[r²SCAN+U] tetragonal Fe2Ra2O5 [P4/mmm]: formation energy per atom = -2.20 eV atom⁻¹
[HSE] monoclinic C16H19NO4 [P21]: calculated energy band gap = 3.89 eV
[r²SCAN] monoclinic Zn5Au2Ag2 [C2/m]: first-neighbor distance r(Zn–Zn) = 2.56 Å, closest Au–Zn contact distance = 2.61 Å, closest Ag–Zn contact distance = 2.71 Å
[r²SCAN] tetragonal AuRh5Fe4 [P4/mmm]: unscreened intraband plasma energy = 5.00 eV, lowest principal unscreened plasma frequency = 4.15 eV, solar absorptivity of the opaque material = 39 %, T_vis of a 10 nm film = 14 %, hyperbolic bandwidth = 0.00 eV, absorptive part ε2 of the interband dielectric function averaged from 800 to 2500 nm = 29
[r²SCAN] orthorhombic NiW3B3 [Cmcm]: modulus of rigidity = 214 GPa, Young's modulus = 535 GPa, Poisson's ratio ν = 0.25, ρ_calc = 14.8 g/cc, K = 352 GPa, universal anisotropy factor AU = 0.14
[r²SCAN] Rh4ZnSi2 [P4/mmm]: Rh 4d orbital occupancy per atom = 8.5, occupied Rh 4d band centre relative to EF = -2.80 eV, Zn 3d orbital occupancy per atom = 9.9, occupied Zn 3d band centre relative to EF = -7.58 eV, Si 3p orbital occupancy per atom = 2.7, occupied Si 3p band centre relative to EF = -4.49 eV
[r²SCAN] tetragonal GaZr2Sb3 [P-4m2]: formation energy per atom = -0.66 eV atom⁻¹
[r²SCAN] cubic AlRuNb6 [Pm-3]: reflectance at 450 nm = 61 %, reflectance at 550 nm = 66 %, reflectance at 633 nm = 70 %, reflectance at 650 nm = 71 %
[r²SCAN] Sc2Ni3Ge [P63/mmc]: mean Sc Bader volume = 10.8 Å3, mean Ni Bader volume = 15.1 Å3, mean Ge Bader volume = 17.4 Å3
[r²SCAN+rVV10] monoclinic HfNd2Rb2S6 [C2/m]: formation energy per atom = -2.03 eV atom⁻¹
[r²SCAN] monoclinic Pd4Ge3Si [Pm]: Pd 4d orbital occupancy per atom = 9.2, occupied Pd 4d band centre relative to EF = -4.18 eV, Ge 4s orbital occupancy per atom = 1.5, occupied Ge 4s band centre relative to EF = -8.99 eV, Ge 4p orbital occupancy per atom = 2.6, occupied Ge 4p band centre relative to EF = -4.03 eV
[r²SCAN+rVV10] NbH10C4OS2Cl3 [P1]: second-order elastic constant C45 = -0.3 GPa, second-order elastic constant C46 = 0.5 GPa, second-order elastic constant C56 = -0.4 GPa
[r²SCAN+rVV10] orthorhombic Rb2OSeCl4 [Cmcm]: principal component of the electric field gradient at the oxygen site = 12.7 ×10²¹ V/m², asymmetry parameter of the electric field gradient at O = 0.01, abs(CQ) for O = 7.86 MHz, highest ν_NQR(O) = 2.36 MHz, principal component of the electric field gradient at the selenium site = -33.6 ×10²¹ V/m², asymmetry parameter of the electric field gradient at Se = 0.03
[r²SCAN] La6Pd2O [P21/c]: mean La Bader volume = 30.0 Å3, mean Pd Bader volume = 32.3 Å3, mean O Bader volume = 13.7 Å3
[r²SCAN] rhombohedral TiNp3Li3S8 [R-3m]: magnetic moment = 0.80 μ_B/atom
[HSE] monoclinic Fe7Si4O16 [P21/c]: maximum magnitude of the atomic-sphere moment μ(Fe) = 4.03 Bohr magnetons, maximum magnitude of the atomic-sphere moment μ(O) = 0.11 Bohr magnetons
[r²SCAN] La2Si3O9 [P63/m]: CBM effective mass = 4.00 m_e
[r²SCAN] monoclinic Ga3V2Ta4C3 [C2/c]: V/N = 13.4 Å³ per atom
[r²SCAN + spin-orbit coupling] monoclinic RhYO3 [C2/c]: valence-band spin-splitting energy = 0.00 meV, VB spin-splitting coefficient α = 0.00 eV Å, spin-splitting energy ΔE (CB) = 0.00 meV, conduction-band spin-splitting constant α = 0.00 eV Å
[r²SCAN] tetragonal Ru2LaGe2 [I4/mmm]: Ge 4s orbital occupancy per atom = 1.3, occupied Ge 4s band centre relative to EF = -9.14 eV, Ge 4p orbital occupancy per atom = 2.7, occupied Ge 4p band centre relative to EF = -3.32 eV
[r²SCAN] cubic ReSnF6 [Fm-3m]: electron DOS effective mass = 9.7 m_e, effective conduction band density of states (300 K) = 7.5e+20 cm^-3, energy separation to the next conduction band of the same spin = 0.00 eV, mh = 34 m_e, hole DOS effective mass = 30 m_e, hole effective density of states (Nv) at 300 K = 4.1e+21 cm^-3
[r²SCAN+U] monoclinic FeCs4O4 [P21/c]: m*h,∥c = 35 m_e
[r²SCAN] tetragonal NaCsN4 [I41/amd]: ρ × λ (worst axis) = 131 ×10⁻¹⁶ Ω m², spin polarization P of the electric current = -7 %
[r²SCAN+rVV10] triclinic C15H13Cl2NO2 [P-1]: E(VB) − E(VB−1) = 0.06 eV
[r²SCAN] rhombohedral Al9Ni3Gd [R32]: second-order elastic constant C11 = 230 GPa, second-order elastic constant C12 = 65.1 GPa, second-order elastic constant C13 = 46.5 GPa, second-order elastic constant C33 = 239 GPa, second-order elastic constant C44 = 83.2 GPa, second-order elastic constant C14 = 0.2 GPa
[r²SCAN] monoclinic Mg2Ca2Sr [P21/m]: second-order elastic constant C11 = 30.3 GPa, second-order elastic constant C12 = 14.8 GPa, second-order elastic constant C13 = 20.0 GPa, second-order elastic constant C22 = 41.9 GPa, second-order elastic constant C23 = 6.7 GPa, second-order elastic constant C33 = 38.6 GPa
[r²SCAN+rVV10] Pb5Te4Se [I4/mmm]: formation energy per atom = -0.51 eV atom⁻¹
[HSE] tetragonal NbTaCrO6 [P42nm]: calculated direct band gap = 1.28 eV
[HSE] orthorhombic Ag4Ce3Ge4 [Immm]: calculated energy band gap = 0.00 eV
[r²SCAN] rhombohedral AuSr2O2Cl [R-3m]: basal-plane hole effective mass = 6.8 m_e
[r²SCAN+rVV10] hexagonal CaSrTe2 [P63/mmc]: E(VB) − E(VB−1) = 0.14 eV
[r²SCAN] trigonal NpPdSrO6 [P-31c]: V/N = 14.9 Å³ per atom